Calculated properties

* tetragonal BaMgBi2 (space group P4/nmm): PBEsol atomic volume 33 Å^3/atom
* Pt2Pd3 (space group I4/mmm), neutral Pd vacancy (next to 4 Pd and 8 Pt), 25-atom cell: r²SCAN+SOC DOS within ~0.4 eV of EF 1.418 states/eV per atom
* cubic Cr3Ni (space group Pm-3n), Pt_Ni defect, 1 out of 8: r2SCAN DOS within ~0.4 eV of EF 1.321 states/eV per atom
* triclinic La5YNi4Au4 (space group P-1): PBEsol heat of formation -0.6 eV/atom